Calculated properties

With GFN1-xTB (tight binding), we obtain for Ag4CuCl5 (space group R3m, #160) ((0001) biaxial strain, ε = +2.4%) a mean electron effective mass of 0.81 electron masses.
With DFT (PBEsol), we obtain for AgPbSeF (space group P4/nmm, #129) (remark: doubtful) a mean electron effective mass of 0.71 electron masses.